Simulation summary

With rev-vdW-DF2, we obtain for the surface reaction SiF2(a) → SiF(a) + F(a) on the Si termination of HfSi(210) (unit cell axes b < c < a) a Si-F separation at the saddle point for the dissociating bond of 2.41 Å, a ν_imag of the transition state (magnitude, slab frozen) of 115 1/cm, a net QTAIM charge on the adsorbate in the transition state of -0.79 e and a zero-point energy correction to the forward activation energy of -0.02 eV.